DFT results

compound & space group & theory & result \\
\hline
CuTe$_2$Y & #156 & r²SCAN & volume 28.2 Å³ per atom \\
AuScTe$_3$ & #194 & r2SCAN+rVV10 & net magnetic moment 0.00 μB per atom \\
Ge$_3$Sb$_4$ & #164 & r2SCAN+rVV10 & volume 27.5 Å³ per atom \\
Cr$_2$Se$_3$(11$\bar{2}$0) surface & #163 & r²SCAN & work function 5.60 eV \\